{"compound": "Pt₆AgAu", "space_group": "P4/mmm, no. 123", "system": "-3% biaxial strain in the (001) plane", "method": "DFT-PBEsol", "mean atomic volume [A^3/atom]": 15}
{"compound": "magnesium hexafluorotitanate (MgTiF₆)", "space_group": "R3̄, no. 148", "method": "vdW-DF3-opt1", "mean atomic volume [A^3/atom]": 13}